DFT results

At the HSE06 on r2SCAN geometries level, an O atom (bonded to 3 In and 1 Zn at 2.07 to 2.33 Å) in amorphous indium-zinc oxide (5:1 In:Zn) (defect-free, quenched sample 3) (remark: such values missed their lab check; a learned potential made the glass) shows a C_Q(¹⁷O) of -2.10 MHz. At the LAK on r2SCAN geometries level, an O atom (bonded to 3 Ga; 3.11 Å from the defect) at an O vacancy holding one H (charge +1; as H on metal; the missing O was bonded to 3 Ga; nearest metals Ga at 1.6 Å, Ga at 2.8 Å, Ga at 3.0 Å, Ga at 3.1 Å and Ga at 3.3 Å) in Ga$_{2}$O$_{3}$ in the amorphous state (remark: such values missed their lab check; a learned potential made the glass) shows a C_Q(¹⁷O) of 5.80 MHz. According to HSE06 on r2SCAN geometries, an O atom (neighbours Ga at 1.84 Å (which has 4 O), Ga at 2.01 Å (4 O), Zn at 2.05 Å (5 O), Ga at 2.23 Å (5 O); 2.58 Å from the defect) at an O vacancy (charge +2; the missing O was bonded to 3 Ga; nearest metals Ga at 2.1 Å, Ga at 2.6 Å, Ga at 2.7 Å, Ga at 2.9 Å and Ga at 3.8 Å) in amorphous gallium-zinc oxide (5:1 Ga:Zn) (remark: such values missed their lab check; a learned potential made the glass; includes a lasting rearrangement of the glass) has a C_Q(¹⁷O) of 2.52 MHz and a η (EFG) of 0.82. According to HSE06 on r2SCAN geometries, an O atom (bonded to 3 Ga; 2.39 Å from the defect) at interstitial H (charge +1; as a hydroxyl; nearest metals Ga at 2.4 Å, Ga at 2.5 Å, Ga at 2.6 Å, Ga at 2.8 Å and Ga at 3.1 Å) in amorphous indium-gallium oxide (1:5 In:Ga) (remark: such values missed their lab check; a learned potential made the glass; includes a lasting rearrangement of the glass) has a C_Q(¹⁷O) of 6.20 MHz. At the DFT-r2SCAN level, an O atom (bonded to 2 In and 2 Ga at 1.97 to 2.16 Å) in a-InGaZnO (In:Ga:Zn = 1:4:1) (defect-free, quenched sample 3) (remark: such values missed their lab check; a learned potential made the glass) shows a C_Q(¹⁷O) of -2.83 MHz and a η (EFG) of 0.60. According to LAK on r2SCAN geometries, an O atom (bonded to 2 Ga and 2 Zn; 3.76 Å from the defect) at an O vacancy (charge +2; the missing O was bonded to 3 Ga; nearest metals Ga at 1.7 Å, Ga at 1.9 Å, Ga at 2.5 Å, Ga at 3.3 Å and Zn at 3.3 Å) in amorphous gallium-zinc oxide (2:1 Ga:Zn) (remark: such values missed their lab check; a learned potential made the glass; includes a lasting rearrangement of the glass) has a C_Q(¹⁷O) of -3.37 MHz. According to LAK on r2SCAN geometries, an O atom (bonded to 2 In and 1 Ga; to 3 In and 1 Ga without the defect; 2.38 Å from the defect) at interstitial H (charge +1; as a hydroxyl; nearest metals In at 2.5 Å, In at 2.6 Å, In at 2.7 Å, Ga at 2.7 Å and Zn at 3.0 Å) in a-InGaZnO (In:Ga:Zn = 5:1:6) (remark: such values missed their lab check; a learned potential made the glass; the sign means little, as η is near 1) has a C_Q(¹⁷O) of 3.87 MHz. According to DFT-r2SCAN, an O atom (bonded to 2 In and 2 Zn at 2.06 to 2.15 Å) in amorphous indium-zinc oxide (2:1 In:Zn) (defect-free, quenched sample 4) (remark: such values missed their lab check; a learned potential made the glass) has a C_Q(¹⁷O) of -1.48 MHz and a η (EFG) of 0.49. At the DFT-r2SCAN level, an O atom (bonded to 3 In at 2.01 to 2.16 Å) in a-InGaZnO (In:Ga:Zn = 3:2:1) (defect-free, quenched sample 8) (remark: such values missed their lab check; a learned potential made the glass) shows a C_Q(¹⁷O) of 4.37 MHz and a η (EFG) of 0.66. At the DFT-r2SCAN level, an O atom (bonded to 1 In and 3 Zn; 3.48 Å from the defect) at an O vacancy (charge +2; the missing O was bonded to 1 In, 1 Ga and 1 Zn; nearest metals Zn at 2.5 Å, In at 2.8 Å, Ga at 2.9 Å, Ga at 3.2 Å and Zn at 3.3 Å) in amorphous In-Ga-Zn oxide (In:Ga:Zn = 1:2:1) (remark: such values missed their lab check; a learned potential made the glass) shows a C_Q(¹⁷O) of 3.30 MHz and a η (EFG) of 0.50. At the HSE06 on r2SCAN geometries level, an O atom (bonded to 1 Ga and 2 Zn; to 1 Ga and 3 Zn without the defect; 2.23 Å from the defect) at an O vacancy (charge +2; the missing O was bonded to 2 Ga and 2 Zn; nearest metals Ga at 1.9 Å, Zn at 2.4 Å, Ga at 2.4 Å, Zn at 2.5 Å and Zn at 3.6 Å) in a-InGaZnO (In:Ga:Zn = 2:1:3) (remark: such values missed their lab check; a learned potential made the glass; includes a lasting rearrangement of the glass) shows a C_Q(¹⁷O) of 5.46 MHz. According to LAK on r2SCAN geometries, an O atom (bonded to 1 Ga and 2 Zn; 2.99 Å from the defect) at an O vacancy (charge +2; the missing O was bonded to 1 Ga and 2 Zn; nearest metals Zn at 2.4 Å, Ga at 2.4 Å, Zn at 3.0 Å, Zn at 3.2 Å and Zn at 3.5 Å) in amorphous Ga-Zn oxide (Ga:Zn = 1:2) (remark: such values missed their lab check; a learned potential made the glass) has a C_Q(¹⁷O) of 5.35 MHz. At the LAK on r2SCAN geometries level, an O atom (bonded to 1 In and 2 Ga; to 2 In and 1 Ga without the defect; 1.51 Å from the defect) at an O vacancy holding one H (charge -1; as H on metal; the missing O was bonded to 3 Ga; nearest metals Ga at 2.0 Å, Ga at 2.0 Å, Ga at 2.6 Å, In at 3.2 Å and Ga at 3.3 Å) in amorphous indium-gallium oxide (1:2 In:Ga) (remark: such values missed their lab check; a learned potential made the glass; metals trap two of the electrons, and in HSE06 such forms are almost never as stable as charge +1) shows a C_Q(¹⁷O) of 4.58 MHz. At the HSE06 on r2SCAN geometries level, an O atom (bonded to 3 Zn; 3.47 Å from the defect) at interstitial H (charge +1; as a hydroxyl; nearest metals Zn at 2.4 Å, Zn at 2.5 Å, Zn at 2.6 Å, Zn at 2.8 Å and Zn at 2.8 Å) in amorphous gallium-zinc oxide (1:5 Ga:Zn) (remark: such values missed their lab check; a learned potential made the glass) shows a C_Q(¹⁷O) of 5.33 MHz. At the DFT-r2SCAN level, an O atom (bonded to 2 In and 1 Ga; 2.58 Å from the defect) at two interstitial H from a split H2 (charge 0; as one H on metal and a hydroxyl; the metals nearest to either H are In at 1.8 Å, Ga at 2.6 Å, In at 2.7 Å, In at 2.7 Å and In at 2.8 Å) in amorphous In-Ga oxide (In:Ga = 2:1) (remark: such values missed their lab check; a learned potential made the glass) shows a C_Q(¹⁷O) of 4.51 MHz and a η (EFG) of 0.09. At the LAK on r2SCAN geometries level, an O atom (bonded to 2 In and 2 Zn; 3.29 Å from the defect) at an O vacancy holding one H (charge +1; as H on metal; the missing O was bonded to 4 Zn; nearest metals Zn at 1.8 Å, Zn at 1.8 Å, Zn at 2.0 Å, Zn at 2.4 Å and Zn at 3.1 Å) in amorphous In-Zn oxide (In:Zn = 1:2) (remark: such values missed their lab check; a learned potential made the glass) shows a C_Q(¹⁷O) of 1.26 MHz. At the LAK on r2SCAN geometries level, an O atom (bonded to 1 In and 2 Ga; 3.25 Å from the defect) at an O vacancy with one H 2.7 Å away (charge -1; as H on metal; the missing O was bonded to 1 In, 1 Ga and 1 Zn; the metals nearest to the vacant site are In at 1.3 Å, Ga at 1.6 Å, Zn at 2.7 Å, In at 3.1 Å and Ga at 3.4 Å) in amorphous phase of InGaZnO$_{4}$ (270 K/ps quench) (remark: such values missed their lab check; a learned potential made the glass; metals trap two of the electrons, and in HSE06 such forms are almost never as stable as charge +1) shows a C_Q(¹⁷O) of 4.92 MHz. At the HSE06 on r2SCAN geometries level, an O atom (bonded to 1 In and 2 Ga; 3.76 Å from the defect) at interstitial H (charge -1; as a hydroxyl; nearest metals Zn at 2.4 Å, In at 2.5 Å, In at 2.5 Å, Ga at 2.7 Å and Ga at 2.7 Å) in a-InGaZnO (In:Ga:Zn = 2:3:1) (remark: such values missed their lab check; a learned potential made the glass; metals trap two of the electrons, and in HSE06 such forms are almost never as stable as charge +1) shows a C_Q(¹⁷O) of 3.96 MHz. According to LAK on r2SCAN geometries, an O atom (bonded to 1 In, 1 Ga and 1 Zn; 3.40 Å from the defect) at an O vacancy (charge 0; the missing O was bonded to 4 In; nearest metals In at 2.0 Å, In at 2.1 Å, In at 2.5 Å, In at 2.7 Å and Ga at 3.4 Å) in amorphous In-Ga-Zn oxide (In:Ga:Zn = 4:1:1) (remark: such values missed their lab check; a learned potential made the glass) has a C_Q(¹⁷O) of 4.92 MHz. At the HSE06 on r2SCAN geometries level, an O atom (bonded to 2 In and 1 Ga at 1.81 to 2.14 Å) in amorphous indium-gallium oxide (3:1 In:Ga) (defect-free, quenched sample 7) (remark: such values missed their lab check; a learned potential made the glass) shows a C_Q(¹⁷O) of 4.79 MHz. At the DFT-r2SCAN level, an O atom (bonded to 3 Ga; 1.77 Å from the defect) at interstitial H (charge -1; as a hydroxyl; nearest metals Ga at 2.3 Å, Ga at 2.5 Å, In at 2.6 Å, Ga at 2.6 Å and In at 2.9 Å) in amorphous indium-gallium oxide (1:1 In:Ga) (remark: such values missed their lab check; a learned potential made the glass; metals trap two of the electrons, and in HSE06 such forms are almost never as stable as charge +1; includes a lasting rearrangement of the glass) shows a C_Q(¹⁷O) of 3.95 MHz and a η (EFG) of 0.80. According to HSE06 on r2SCAN geometries, an O atom (bonded to 1 In and 2 Zn; 3.21 Å from the defect) at an O vacancy holding one H (charge +1; as H on metal; the missing O was bonded to 1 In and 3 Zn; nearest metals Zn at 2.0 Å, Zn at 2.1 Å, In at 2.4 Å, Zn at 2.8 Å and Zn at 3.4 Å) in amorphous indium-zinc oxide (1:3 In:Zn) (remark: such values missed their lab check; a learned potential made the glass) has a C_Q(¹⁷O) of 4.57 MHz. At the DFT-r2SCAN level, an O atom (bonded to 3 In and 1 Zn at 2.03 to 2.54 Å) in amorphous In-Zn oxide (In:Zn = 1:1) (defect-free, quenched sample 5) (remark: such values missed their lab check; a learned potential made the glass) shows a C_Q(¹⁷O) of 2.94 MHz and a η (EFG) of 0.54. At the HSE06 on r2SCAN geometries level, an O atom (bonded to 1 In and 2 Ga at 1.84 to 2.11 Å) in a-InGaZnO (In:Ga:Zn = 1:1:2) (defect-free, quenched sample 7) (remark: such values missed their lab check; a learned potential made the glass) shows a C_Q(¹⁷O) of 6.14 MHz.